At the r2SCAN+rVV10 with HSE06 band edges level, a vertical WSe₂/WSi₂N₄ heterostructure of monolayers shows a conduction-band offset (top layer minus the bottom layer) of -0.528 eV.
According to r2SCAN+rVV10 with HSE06 band edges, a vertical Sb₂Te₂Se/SnS₂ heterostructure of monolayers has a conduction-band offset (top layer minus the bottom layer) of 0.334 eV.
According to r2SCAN+rVV10 with HSE06 band edges, a vertical MoSSe/HfSe₂ heterostructure of monolayers has a conduction-band offset (top layer minus the bottom layer) of 1.075 eV.
At the r2SCAN+rVV10 with HSE06 band edges level, a vertical WS₂/WSi₂N₄ heterostructure of monolayers shows a conduction-band offset (top layer minus the bottom layer) of -0.849 eV.
According to r2SCAN+rVV10 with HSE06 band edges, a vertical PtSeTe/Mo₀.₂₅W₀.₇₅S₂ heterostructure of monolayers has a conduction-band offset (top layer minus the bottom layer) of 0.146 eV.
According to r2SCAN+rVV10 with HSE06 band edges, a vertical HfSeS/PdSe₂ heterostructure of monolayers has a conduction-band offset (top layer minus the bottom layer) of -0.974 eV.
At the r2SCAN+rVV10 with HSE06 band edges level, a vertical BiOI/GaGeTe heterostructure of monolayers shows a conduction-band offset (top layer minus the bottom layer) of -1.157 eV.
At the r2SCAN+rVV10 with HSE06 band edges level, a vertical GaSe/PtO₂ heterostructure of monolayers shows a conduction-band offset (top layer minus the bottom layer) of 1.349 eV.
At the r2SCAN+rVV10 with HSE06 band edges level, a vertical In2Se3-tet/MoSeTe heterostructure of monolayers shows a conduction-band offset (top layer minus the bottom layer) of -0.562 eV.
According to r2SCAN+rVV10 with HSE06 band edges, phosphorene on MgAl2S4 has a conduction-band offset (top layer minus the bottom layer) of -0.906 eV.
According to r2SCAN+rVV10 with HSE06 band edges, a vertical MoSTe/WTeSe heterostructure of monolayers has a conduction-band offset (top layer minus the bottom layer) of 0.588 eV.
At the r2SCAN+rVV10 with HSE06 band edges level, MoSSe on ZrS2 shows a conduction-band offset (top layer minus the bottom layer) of 1.327 eV.
At the r2SCAN+rVV10 with HSE06 band edges level, a vertical HfNI/phosphorene heterostructure of monolayers shows a conduction-band offset (top layer minus the bottom layer) of -0.052 eV.
According to r2SCAN+rVV10 with HSE06 band edges, a vertical SnS/WSTe heterostructure of monolayers has a conduction-band offset (top layer minus the bottom layer) of 0.062 eV.
According to r2SCAN+rVV10 with HSE06 band edges, a vertical Mo₀.₂₅W₀.₇₅Te₂/In2Se3-oct heterostructure of monolayers (remark: unreliable, as it has next to no gap) has a conduction-band offset (top layer minus the bottom layer) of 1.492 eV.
At the r2SCAN+rVV10 with HSE06 band edges level, a vertical InSe/CdI₂ heterostructure of monolayers shows a conduction-band offset (top layer minus the bottom layer) of -0.517 eV.
According to r2SCAN+rVV10 with HSE06 band edges, a vertical GaSe/TeO₂ heterostructure of monolayers has a conduction-band offset (top layer minus the bottom layer) of -0.386 eV.
At the r2SCAN+rVV10 with HSE06 band edges level, a vertical MoSSe/MoS₂ heterostructure of monolayers shows a conduction-band offset (top layer minus the bottom layer) of 0.481 eV.
At the r2SCAN+rVV10 with HSE06 band edges level, HfSSe on WSe2 shows a conduction-band offset (top layer minus the bottom layer) of -1.239 eV.
According to r2SCAN+rVV10 with HSE06 band edges, HfSSe on HfS2 has a conduction-band offset (top layer minus the bottom layer) of 0.078 eV.
At the r2SCAN+rVV10 with HSE06 band edges level, a vertical Mo₀.₇₅W₀.₂₅Se₂/ZrNBr heterostructure of monolayers shows a conduction-band offset (top layer minus the bottom layer) of 0.705 eV.
At the r2SCAN+rVV10 with HSE06 band edges level, a vertical Mo₀.₇₅W₀.₂₅Se₂/MoTe₂ heterostructure of monolayers shows a conduction-band offset (top layer minus the bottom layer) of -0.028 eV.
According to r2SCAN+rVV10 with HSE06 band edges, a vertical TiNBr/Mo₀.₂₅W₀.₇₅Te₂ heterostructure of monolayers (remark: unreliable, as it has next to no gap) has a conduction-band offset (top layer minus the bottom layer) of -0.940 eV.
According to r2SCAN+rVV10 with HSE06 band edges, a vertical Sb₂Te₃/MgPSe₃ heterostructure of monolayers has a conduction-band offset (top layer minus the bottom layer) of -0.886 eV.